First-principles data

DFT (r2SCAN) predicts that Hf3Mn2Ru intermetallic in Cmmm has a mean atoms-in-molecules (AIM) basin volume for Hf of 14.3 Å^3, a mean atoms-in-molecules (AIM) basin volume for Mn of 17.5 Å^3 and a mean atoms-in-molecules (AIM) basin volume for Ru of 21.4 Å^3.
DFT (r2SCAN) predicts that Ta5B2P in I4/mcm has a mean atoms-in-molecules (AIM) basin volume for Ta of 14.0 Å^3, a mean atoms-in-molecules (AIM) basin volume for B of 10.8 Å^3 and a mean atoms-in-molecules (AIM) basin volume for P of 17.2 Å^3.
DFT (r2SCAN) gives CaLa2Pd9 intermetallic in P4/mmm a mean atoms-in-molecules (AIM) basin volume for Ca of 11.6 Å^3, a mean atoms-in-molecules (AIM) basin volume for La of 17.9 Å^3 and a mean atoms-in-molecules (AIM) basin volume for Pd of 18.8 Å^3.
DFT (r2SCAN) gives scandium copper telluride (Sc8CuTe3) in Pm a mean atoms-in-molecules (AIM) basin volume for Sc of 16.8 Å^3, a mean atoms-in-molecules (AIM) basin volume for Cu of 32.3 Å^3 and a mean atoms-in-molecules (AIM) basin volume for Te of 36.7 Å^3.
DFT (r2SCAN) gives TiCuSn2 intermetallic in P4/nmm a mean atoms-in-molecules (AIM) basin volume for Ti of 12.4 Å^3, a mean atoms-in-molecules (AIM) basin volume for Cu of 14.8 Å^3 and a mean atoms-in-molecules (AIM) basin volume for Sn of 23.7 Å^3.
DFT (r2SCAN) gives Ca3ScSn12 intermetallic in P4/mmm a mean atoms-in-molecules (AIM) basin volume for Ca of 14.4 Å^3, a mean atoms-in-molecules (AIM) basin volume for Sc of 13.6 Å^3 and a mean atoms-in-molecules (AIM) basin volume for Sn of 29.9 Å^3.
r2SCAN+rVV10 gives RbCmCl4 in P-1 a mean atoms-in-molecules (AIM) basin volume for Rb of 27.6 Å^3, a ⟨V_Bader⟩(Cm) of 19.0 Å^3 and a mean atoms-in-molecules (AIM) basin volume for Cl of 31.7 Å^3.
DFT (r2SCAN) gives magnesium chromium oxide (MgCrO4) in Cmcm a mean atoms-in-molecules (AIM) basin volume for Mg of 4.8 Å^3, a mean atoms-in-molecules (AIM) basin volume for Cr of 7.1 Å^3 and a mean atoms-in-molecules (AIM) basin volume for O of 15.1 Å^3.
DFT (r2SCAN) gives BaPt6Ga4 intermetallic in P-6m2 a mean atoms-in-molecules (AIM) basin volume for Ba of 21.9 Å^3, a mean atoms-in-molecules (AIM) basin volume for Pt of 19.9 Å^3 and a mean atoms-in-molecules (AIM) basin volume for Ga of 11.8 Å^3.
DFT (r2SCAN) gives TiVCr intermetallic in Amm2 a mean atoms-in-molecules (AIM) basin volume for Ti of 11.3 Å^3, a mean atoms-in-molecules (AIM) basin volume for V of 14.8 Å^3 and a mean atoms-in-molecules (AIM) basin volume for Cr of 16.2 Å^3.
DFT (r2SCAN) predicts that InGa2Sn3 intermetallic in Pn-3m has a mean atoms-in-molecules (AIM) basin volume for In of 27.2 Å^3, a mean atoms-in-molecules (AIM) basin volume for Ga of 20.8 Å^3 and a mean atoms-in-molecules (AIM) basin volume for Sn of 29.9 Å^3.
DFT (r2SCAN) predicts that LaPd3Ga2 intermetallic in P6/mmm has a mean atoms-in-molecules (AIM) basin volume for La of 22.2 Å^3, a mean atoms-in-molecules (AIM) basin volume for Pd of 19.7 Å^3 and a mean atoms-in-molecules (AIM) basin volume for Ga of 14.2 Å^3.
DFT (r2SCAN) gives PrCo2Ga8 intermetallic in Pbam a mean atoms-in-molecules (AIM) basin volume for Pr of 20.2 Å^3, a mean atoms-in-molecules (AIM) basin volume for Co of 13.4 Å^3 and a mean atoms-in-molecules (AIM) basin volume for Ga of 16.2 Å^3.
DFT (r2SCAN) predicts that vanadium molybdenum boride (VMo2B2) in Cmmm has a mean atoms-in-molecules (AIM) basin volume for V of 10.2 Å^3, a mean atoms-in-molecules (AIM) basin volume for Mo of 13.9 Å^3 and a mean atoms-in-molecules (AIM) basin volume for B of 8.2 Å^3.
DFT (r2SCAN) gives MnCuAu4 in P4/mmm a mean atoms-in-molecules (AIM) basin volume for Mn of 10.7 Å^3, a mean atoms-in-molecules (AIM) basin volume for Cu of 11.2 Å^3 and a mean atoms-in-molecules (AIM) basin volume for Au of 18.9 Å^3.
DFT (r2SCAN) gives Ni6RhZn2 intermetallic in C2/m a mean atoms-in-molecules (AIM) basin volume for Ni of 11.1 Å^3, a mean atoms-in-molecules (AIM) basin volume for Rh of 15.1 Å^3 and a mean atoms-in-molecules (AIM) basin volume for Zn of 10.5 Å^3.